Computed values

r²SCAN on HSE06 geometries predicts that a pair made of a vacant N site and a Sc-on-Ga substitution in wurtzite gallium nitride (charge -1, spin 1, about Cs symmetry, nucleus: Ga with 4 N at 1.92 to 1.95 Å, 5.42 Å from the atom with the most spin, mean of 2 alike) (remark: the ground state is unsure) has a nuclear quadrupole coupling constant (NQCC) of gallium-69 of -5.41 MHz and a Voronoi spin population of the atom of 0.011 electrons.

r²SCAN on HSE06 geometries predicts that a Tc-on-Ga substitution in β-gallium oxide (charge +2, spin 1, on the Ga site with 6 O at a mean 2.00 Å, about C1 symmetry, nucleus: Ga with 6 O at 1.91 to 2.16 Å, 3.14 Å from the atom with the most spin) has a nuclear quadrupole coupling constant (NQCC) of gallium-69 of 13.4 MHz and a Voronoi spin population of the atom of 0.010 electrons.